First-principles data

compound & space group & system & method & remark & result \\
\hline
hafnium zirconate (HfZrO$_{4}$) & Pc & Hf-site Si (Si$_\text{Hf}$), polar orthorhombic phase, Hf and Zr in alternate (001) planes, charge -1, spin 1/2, about C1 symmetry, nucleus: O with 1 Si at 1.70 Å, 1 Hf at 2.11 Å and 1 Zr at 2.26 Å, 1.7 Å from the atom with the most spin & DD-PBE0 on HSE06 geometries & - & isotropic ¹⁷O hyperfine coupling a -51.8 MHz; axial ¹⁷O hyperfine coupling b (A∥ = a + 2b) -7.68 MHz; quadrupole coupling eQVzz/h of ¹⁷O 3.17 MHz; net spin on the atom (in its Voronoi cell) 0.049 electrons \\
quartz (silicon dioxide) & P3$_{2}$21 & Si-site C (C$_\text{Si}$), charge +1, spin 1/2, about C1 symmetry, nucleus: O with 2 Si at 1.60 to 1.62 Å, 2.58 Å from the atom with the most spin & HSE06 & - & isotropic ¹⁷O hyperfine coupling a -2.36 MHz; axial ¹⁷O hyperfine coupling b (A∥ = a + 2b) -9.31 MHz; quadrupole coupling eQVzz/h of ¹⁷O -5.31 MHz; field-gradient asymmetry η 0.44; net spin on the atom (in its Voronoi cell) 0.048 electrons; net s spin on the atom (in its PAW sphere) 0.001 electrons \\
wurtzite AlN & P63mc & O on N's site next to a vacancy of N, charge +1, spin 1/2, about Cs symmetry, nucleus: O with 4 Al at 1.90 to 1.99 Å, part of the defect, 1.99 Å from the atom with the most spin & DD-PBE0 on HSE06 geometries & - & isotropic ¹⁷O hyperfine coupling a -106 MHz; axial ¹⁷O hyperfine coupling b (A∥ = a + 2b) -7.80 MHz; quadrupole coupling eQVzz/h of ¹⁷O 0.79 MHz; net spin on the atom (in its Voronoi cell) 0.070 electrons \\
InGaZnO4 & P2/m & Sn on In's site next to Zn on Ga's site, Ga and Zn ordered in rows, charge +1, spin 1/2, on the In site with 6 O at a mean 2.19 Å, about Cs symmetry, nucleus: O with 1 Zn at 2.00 Å and 3 In at 2.16 to 2.17 Å, 2.89 Å from the atom with the most spin, mean of 2 alike & r2SCAN on HSE06 geometries & in a test radical the isotropic part was over 25% off the all-electron value & isotropic ¹⁷O hyperfine coupling a -7.84 MHz; axial ¹⁷O hyperfine coupling b (A∥ = a + 2b) -8.17 MHz \\
monoclinic ZrO2 & P21/c & As on Zr's site, charge -2, spin 1/2, about C1 symmetry, nucleus: O with 3 Zr at 2.05 to 2.16 Å, 2.91 Å from the atom with the most spin & HSE06 & this charge is never the stable one & isotropic ¹⁷O hyperfine coupling a -11.5 MHz; axial ¹⁷O hyperfine coupling b (A∥ = a + 2b) -1.15 MHz; quadrupole coupling eQVzz/h of ¹⁷O -0.85 MHz; field-gradient asymmetry η 0.81; net spin on the atom (in its Voronoi cell) 0.014 electrons; net s spin on the atom (in its PAW sphere) 0.001 electrons \\
theta-aluminium oxide & - & O monovacancy (V$_\text{O}$), charge +1, spin 1/2, on the O site with 3 Al at a mean 1.83 Å, about Cs symmetry, nucleus: O with 3 Al at 1.76 to 1.84 Å, 3.42 Å from the atom with the most spin, mean of 2 alike & HSE06 & this charge is never the stable one & isotropic ¹⁷O hyperfine coupling a -15.8 MHz; axial ¹⁷O hyperfine coupling b (A∥ = a + 2b) -2.76 MHz; quadrupole coupling eQVzz/h of ¹⁷O 4.26 MHz; field-gradient asymmetry η 0.34; net spin on the atom (in its Voronoi cell) 0.025 electrons; net s spin on the atom (in its PAW sphere) 0.002 electrons \\
monoclinic HfO2 & P21/c & Cr on Hf's site, charge +2, spin 1, about C1 symmetry, nucleus: O with 1 Cr at 1.76 Å and 2 Hf at 2.16 to 2.19 Å, 1.76 Å from the atom with the most spin & r2SCAN on HSE06 geometries & a lower, rearranged state exists; in a test radical the isotropic part was over 25% off the all-electron value & isotropic ¹⁷O hyperfine coupling a -0.92 MHz; axial ¹⁷O hyperfine coupling b (A∥ = a + 2b) -6.22 MHz \\
rutile SnO2 & P42/mnm & Ti on Sn's site, charge +1, spin 1/2, about C2v symmetry, nucleus: O with 1 Ti at 1.97 Å and 2 Sn at 2.09 Å, 2.79 Å from the atom with the most spin, mean of 4 alike & HSE06 & - & isotropic ¹⁷O hyperfine coupling a -3.20 MHz; axial ¹⁷O hyperfine coupling b (A∥ = a + 2b) -4.13 MHz; quadrupole coupling eQVzz/h of ¹⁷O 4.42 MHz; field-gradient asymmetry η 0.39; net spin on the atom (in its Voronoi cell) 0.022 electrons; net s spin on the atom (in its PAW sphere) 0.001 electrons \\
A-lanthanum(III) oxide & - & interstitial H atom next to an interstitial H atom (H$_\text{i}$–H$_\text{i}$), charge -1, spin 1/2, about C2 symmetry, nucleus: O with 4 La at 2.36 to 2.45 Å and 1 H at 2.46 Å, 2.46 Å from the atom with the most spin, mean of 2 alike & PBEsol on HSE06 geometries & this charge is never the stable one & isotropic ¹⁷O hyperfine coupling a -8.16 MHz; axial ¹⁷O hyperfine coupling b (A∥ = a + 2b) -10.1 MHz; quadrupole coupling eQVzz/h of ¹⁷O -0.56 MHz; net spin on the atom (in its Voronoi cell) 0.062 electrons \\
B1 magnesia & - & O-site C (C$_\text{O}$), charge +2, spin 1, about C2v symmetry, nucleus: O with 6 Mg at 2.08 to 2.14 Å, 3.27 Å from the atom with the most spin, mean of 4 alike & DD-PBE0 on HSE06 geometries & this charge is never the stable one & isotropic ¹⁷O hyperfine coupling a -1.49 MHz; axial ¹⁷O hyperfine coupling b (A∥ = a + 2b) -0.97 MHz; quadrupole coupling eQVzz/h of ¹⁷O -0.47 MHz; net spin on the atom (in its Voronoi cell) 0.009 electrons \\
bixbyite In2O3 & Ia-3 & vacancy of In next to a vacancy of O, charge 0, spin 1/2, on the In site with 6 O at a mean 2.19 Å, about C1 symmetry, nucleus: O with 3 In at 2.11 to 2.13 Å, 2.99 Å from the atom with the most spin & DD-PBE0 on HSE06 geometries & this charge is never the stable one & isotropic ¹⁷O hyperfine coupling a -4.97 MHz; axial ¹⁷O hyperfine coupling b (A∥ = a + 2b) -4.90 MHz; quadrupole coupling eQVzz/h of ¹⁷O 3.41 MHz; net spin on the atom (in its Voronoi cell) 0.025 electrons \\
α-quartz germanium oxide & P3$_{1}$21 & oxygen divacancy (V$_\text{O}$–V$_\text{O}$), charge -1, spin 1/2, about C2 symmetry, nucleus: O with 2 Ge at 1.72 to 1.82 Å, 3.78 Å from the atom with the most spin, mean of 2 alike & HSE06 & - & isotropic ¹⁷O hyperfine coupling a -35.4 MHz; axial ¹⁷O hyperfine coupling b (A∥ = a + 2b) -3.88 MHz; quadrupole coupling eQVzz/h of ¹⁷O -7.89 MHz; field-gradient asymmetry η 0.43; net spin on the atom (in its Voronoi cell) 0.025 electrons; net s spin on the atom (in its PAW sphere) 0.004 electrons \\
zincite (zinc(II) oxide) & - & Zn-site Si next to a Zn monovacancy (Si$_\text{Zn}$–V$_\text{Zn}$), charge +1, spin 1/2, about C1 symmetry, nucleus: O with 4 Zn at 1.97 to 1.98 Å, 3.01 Å from the atom with the most spin & r2SCAN on HSE06 geometries & in a test radical the isotropic part was over 25% off the all-electron value & isotropic ¹⁷O hyperfine coupling a -3.85 MHz; axial ¹⁷O hyperfine coupling b (A∥ = a + 2b) -6.60 MHz \\
monoclinic gallia & - & Ga-site Cu (Cu$_\text{Ga}$), charge -1, spin 1/2, on the Ga site with 6 O at a mean 2.00 Å, about C1 symmetry, nucleus: O with 2 Ga at 1.82 Å and 1 Cu at 1.95 Å, 1.95 Å from the atom with the most spin & r2SCAN on HSE06 geometries & in a test radical the isotropic part was over 25% off the all-electron value & isotropic ¹⁷O hyperfine coupling a -66.2 MHz; axial ¹⁷O hyperfine coupling b (A∥ = a + 2b) -10.3 MHz \\
zirconium orthosilicate (ZrSiO$_{4}$) & I4$_{1}$/amd & Si monovacancy (V$_\text{Si}$), charge -1, spin 1/2, about C1 symmetry, nucleus: O with 1 O at 1.31 Å, part of the defect and with the most spin & r2SCAN on HSE06 geometries & the state is in doubt; in a test radical the isotropic part was over 25% off the all-electron value & isotropic ¹⁷O hyperfine coupling a -95.4 MHz; axial ¹⁷O hyperfine coupling b (A∥ = a + 2b) -113 MHz \\
HfSiO4 & I41/amd & N on O's site next to a vacancy of O, charge 0, spin 1/2, about Cs symmetry, nucleus: O with 1 Si at 1.63 Å and 2 Hf at 2.14 to 2.22 Å, 3.5 Å from the atom with the most spin, mean of 2 alike & r2SCAN on HSE06 geometries & this charge is never the stable one; in a test radical the isotropic part was over 25% off the all-electron value & isotropic ¹⁷O hyperfine coupling a -8.79 MHz; axial ¹⁷O hyperfine coupling b (A∥ = a + 2b) -3.04 MHz \\